Simulation summary

Sn4OF6 [P212121], (001) surface, 8.0 Å film
functional: BLYP
computed E_g: 3.75 eV

intermetallic HfTa5W6(001) [Immm], slab thickness = 6.8 Å
functional: r2SCAN+SOC
computed E_g: 0.00 eV

intermetallic NbCr [Pm-3m]
functional: rVV10
computed E_g: 0.00 eV

MgY2Se3 [I4/mmm], (110) surface, 11.2 Å film
functional: PBEsol
computed E_g: 0.00 eV

intermetallic YPdBi2(100) [P4/nmm], slab thickness = 6.9 Å
functional: PBEsol
computed E_g: 0.00 eV

BaCaSb (barium calcium antimonide) [P4/nmm], (100) surface plane, slab thickness = 9.9 Å
functional: PBEsol
computed E_g: 0.00 eV

hexagonal perovskite rubidium cobalt trichloride [P63/mmc]
functional: HSE06
remark: doubtful: the cells may be in different spin or electronic states, so their differences needn't come from the stated change
computed E_g: 3.23 eV

RhRu3Ni2 [Pm]
functional: r2SCAN+rVV10
computed E_g: 0.00 eV

intermetallic Fe10SnPb [C2/m]
functional: SOGGA
computed E_g: 0.00 eV

Mg5Zr4, (101) film, about 8 Å thick ({103} on the underlying tetragonal axes), with Zn for the outermost Mg
functional: r²SCAN
computed E_g: 0.00 eV

ScRhAs [Pnma]
functional: r²SCAN
computed E_g: 0.00 eV

intermetallic MgAg8Sn2 [C2/m]
functional: HSE12s
computed E_g: 0.00 eV